Simulation summary

## h-boron nitride, B-Mg pair (B_N–Mg_B), at the measured lattice, charge +1, atom: Mg with 5 N at 2.26 to 2.69 Å and 7 B at 2.30 to 2.68 Å, part of the defect
r2SCAN ΔSCF results
remark: such values missed their lab check, which had only other elements; the frozen core may make Mg's shifts 10 to 20% too large; less sure, as charge may have moved towards the hole
Mg 2p XPS chemical shift vs. Mg on the B site (q = -1): 4.90 eV
core-hole screening contribution to the Mg 2p binding-energy shift with respect to substitutional Mg_B with charge -1: -0.29 eV

## m-hafnium oxide, Mg-Mg pair (Mg_Hf–Mg_Hf), charge -2, atom: Mg with 7 O at 2.02 to 2.33 Å, part of the defect
r2SCAN ΔSCF results
remark: such values missed their lab check, which had only other elements; the frozen core may make Mg's shifts 10 to 20% too large
Mg 2p XPS chemical shift vs. Mg on the Hf site (q = -2): 0.27 eV
Mg 2p initial-state CLS vs. Mg_Hf (q = -2): 0.27 eV
core-hole screening contribution to the Mg 2p binding-energy shift with respect to substitutional Mg_Hf with charge -2: 0.00 eV

## rhombohedral lanthanum aluminate in R-3c, No. 167, Mg-H pair (Mg_Al–H_i), charge 0, atom: Mg with 1 H at 1.88 Å and 6 O at 1.91 to 2.10 Å, part of the defect
HSE06 ΔSCF on r2SCAN geometries results
remark: such values missed their lab check, which had only other elements; the frozen core may make Mg's shifts 10 to 20% too large
Mg 2p XPS chemical shift vs. Mg on the Al site (q = -1): 0.45 eV

## AlN (aluminum nitride), Mg-S pair (Mg_Al–S_N), charge 0, atom: Mg with 4 N at 1.99 to 2.54 Å and 1 S at 2.34 Å, part of the defect
HSE06 ΔSCF on r2SCAN geometries results
remark: such values missed their lab check, which had only other elements; the frozen core may make Mg's shifts 10 to 20% too large
Mg 2p XPS chemical shift vs. Mg on the Al site (q = -1): 0.61 eV

## bixbyite indium oxide, Mg-Zn pair (Mg_In–Zn_In), charge 0, on the In site with 6 O at 2.13 to 2.23 Å, atom: Mg with 6 O at 2.04 to 2.12 Å, part of the defect
HSE06 ΔSCF on r2SCAN geometries results
remark: such values missed their lab check, which had only other elements; the frozen core may make Mg's shifts 10 to 20% too large
Mg 2p XPS chemical shift vs. Mg on the In site (q = -1): 0.40 eV

## 4H-silicon carbide in P63mc, No. 186, Mg-vacancy pair (Mg_Si–V_C), 4H polytype, charge -2, on the C site with 4 Si at 1.88 to 1.90 Å and the Si site with 4 C at 1.88 to 1.89 Å, atom: Mg with 3 C at 2.10 to 2.16 Å, part of the defect
r2SCAN ΔSCF results
remark: such values missed their lab check, which had only other elements; the frozen core may make Mg's shifts 10 to 20% too large
Mg 2p XPS chemical shift vs. Mg on the Si site (q = -2): 0.89 eV
Mg 2p initial-state CLS vs. Mg_Si (q = -2): 0.96 eV
core-hole screening contribution to the Mg 2p binding-energy shift with respect to substitutional Mg_Si with charge -2: -0.07 eV

## GaAs (gallium arsenide), Mg-O pair (Mg_Ga–O_As), charge 0, atom: Mg with 1 O at 2.00 Å and 3 As at 2.60 to 2.64 Å, part of the defect
PBEsol ΔSCF on r2SCAN geometries results
remark: such values missed their lab check, which had only other elements; one k-point can split like atoms by about 0.3 eV; the frozen core may make Mg's shifts 10 to 20% too large
Mg 2p XPS chemical shift vs. Mg on the Ga site (q = -1): 1.00 eV